monoclinic ZrO2, Ni-for-Zr substitution, charge 0, spin 1, about C1 symmetry, nucleus: Zr with 7 O at 2.05 to 2.28 Å, 3.87 Å from the atom with the most spin; hybrid DFT (HSE06) (remark: hardly checked against measurements for such a metal; a lower, rearranged state exists; the isotropic part lacks core polarization); Zr-91 spin-dipolar hyperfine constant A_dip (A∥ = A_iso + 2A_dip): 0.20 MHz